formula & case & functional & remark & IR intensity per cell with the field normal to the surface [km/mol] \\
\hline
hydroxylated (101) face of α-cristobalite SiO2 with 4.9 OH nm⁻² present as single silanols & band of the Si-O stretch of O bonded to Ga and Si (mixed with the Ga-O stretch of O bonded to Ga and Si; one mode per cell) at the reacting site after the step Ga-O-H* + HfCl4 → Ga-O-HfCl3* + HCl (earlier: GaMe3 binds at O-H and loses Me as CH4, then H2O replaces the grafted group's Me with OH, releasing CH4 (twice)), cell area 1.6 nm² & r2SCAN+rVV10 & not checked against measurements; the product may have lower forms & 300 \\